We ran HSE06 on a pair made of a silicon-for-hafnium substitution and hydrogen in an interstitial position in monoclinic HfO2 (P21/c) (ground-state configuration in each charge state) (remark: not checked against measurements) and found that its (+1/−1) charge transition level above the VBM is 3.46 eV, its pressure coefficient of the energy separation from the VBM up to the (+1/-1) level is 13 meV/GPa and its pressure coefficient of the (+1/-1) transition level relative to the conduction band, as depth below the CBM is -13 meV/GPa.
When a silicon-for-selenium substitution in α-GeSe is calculated with DD-RSH-CAM, the (0/−2) charge transition level above the VBM is 0.53 eV and the (0/−2) charge transition level below the CBM is 0.77 eV.